Calculated properties

Formula & Space group & Theory & Result \\
\hline
TiKCsS3 & C2/c & r2SCAN+rVV10 & main component V_zz of the EFG tensor at Cs -4.67 ×10²¹ V/m²; EFG asymmetry parameter η at the Cs site 0.12; unsigned quadrupole coupling constant (QCC) of Cs 0.387 MHz; highest ν_NQR(Cs) 0.083 MHz; main component V_zz of the EFG tensor at K 1.34 ×10²¹ V/m²; EFG asymmetry parameter η at the K site 0.16 \\
GaAu8 & Immm & DFT-r2SCAN & main component V_zz of the EFG tensor at Ga 0.39 ×10²¹ V/m²; EFG asymmetry parameter η at the Ga site 0.75; unsigned quadrupole coupling constant (QCC) of Ga 1.62 MHz; highest ν_NQR(Ga) 0.883 MHz \\